According to r2SCAN, Ir incorporated on the Co sublattice (site 4 of 5) in Co5Ru in P-3m1 (10% Ir) has a lattice parameter along the a axis of 2.585 angstrom, a lattice parameter c of 24.31 angstrom, an average distance from the dopant site to its 12 nearest neighbors of 2.600 angstrom and a change in cell volume per atom of 3.405 %. According to r2SCAN, NpAsS in P4/nmm has a ΔEf of -1.62 eV atom⁻¹. At the SCAN+rVV10 level, CdMgSe2 in I-42d shows a CBM effective mass of 0.17 m0. At the HSE06 level, ilmenite-type MgGeO3(10-11) surface (8.2 Å film) shows a specific surface energy of 1.70 J m-2. At the HSE12s level, a neutral C interstitial defect in AgMo7 in P4/mmm (32-atom cell) shows a D(E) averaged from about 0.4 eV below to about 0.4 eV above EF of 0.615 states/eV per atom. At the r²SCAN+rVV10 level, Pb incorporated on the Sb sublattice in SbAsS3 in Pnma (1 in 8) (remark: doubtful: the cells may differ in a second way, such as a distortion that only some of them made, so their differences needn't come from the stated change) shows a ΔE_sub of -0.13 eV. At the HISS level, In3Sc2N5(11-20) surface in R3m (5.2 Å film) shows an ionisation energy of 5.30 eV. According to rVV10, a 2D sheet of In2BiSbTe6 in Pm (2 layers) (remark: doubtful) has an ionisation energy of 4.95 eV. At the optPBE-vdW level, RhNi3Ta2 in Amm2 shows a ΔEf of -0.38 eV atom⁻¹. At the PBEsol level, pyrochlore Sc2Si2O7 shows a median energy of optical excitations of 8.906 eV. At the r²SCAN+D3(BJ)-ATM level, AlIn2ScN4 in R3m shows a ΔEf of -0.83 eV atom⁻¹. According to HSE06, CrTi4N5 in R-3m has a D(E) averaged from about 0.4 eV below to about 0.4 eV above EF of 0.271 states/eV per atom, a spin polarisation near the Fermi level of -11.80 % and a maximum site-projected spin moment of 2.527 μ_B. According to WC, AlCoLa(0 1 0) surface in C2/m (4.4 Å film) has a workfunction of 1.68 eV. At the HSE06 level, MnMoNbTa(1 1 0) surface in F-43m (11.0 Å film) (remark: doubtful: it includes the strain energy of another functional's geometry) shows a specific surface energy of 1.69 J m-2. At the MACE-MPA-0 (machine-learned potential) level, post-perovskite IrCaO3(1 1 0) surface (9.0 Å film) shows a specific surface energy of 1.46 J m-2. At the PBEsol level, ZnMgSSe(11-20) surface in R3m (8.0 Å film) shows an electron affinity χ of 3.56 eV. At the r²SCAN+SOC level, ZnAgPt2Sc4 in R-3m shows a calculated band gap Eg of 0.00 eV. According to HSE06+D3(BJ), Ga substituting for Zn in ZnN2F2 in C2/m (1 in 7) has a calculated max. energy gap near EF of 6.686 eV and a calculated energy separation between the highest filled and lowest empty states of 0.000 eV. According to rev-vdW-DF2, SnHfSr2O6 in P21/c has a calculated max. energy gap near EF of 4.238 eV and a calculated energy separation between the highest filled and lowest empty states of 4.238 eV. According to CAM-B3LYP, MoO3 in Cc has a calculated band gap Eg of 6.18 eV. Experiment gives MoO3 (α) a band gap of 3.0 eV (approximate, reported values vary from 2.7 to 3.2 eV). At the PBEsol level, S substituting for O (site 3 of 3) in Ba4AgAuO6 in Cmcm (1 in 12) shows a ΔE_sub of 1.42 eV. According to HSE06, Co incorporated on the Pd sublattice in PtPdCaGe2 in I-4m2 (1 in 5) has a D(E) averaged from about 0.4 eV below to about 0.4 eV above EF of 0.380 states/eV per atom, a spin polarisation near the Fermi level of 1.87 %, a total spin moment per cell of 1.956 μ_B and a maximum site-projected spin moment of 1.900 μ_B. According to HSE06, NbZrO4F in C2/m (remark: doubtful: two programs disagree under PBEsol) has a ΔEf of -3.25 eV atom⁻¹. At the HLE17 level, the (101) surface of Ta4Ir in I4/m (9.0 Å film) shows a workfunction of 3.97 eV.